{"compound": "tetragonal ordered Ge2.5Si0.5N4", "space_group": "I-4", "system": "(001) plane strained biaxially by +1%", "method": "DFT-LDA", "computed band gap [eV]": 2.25}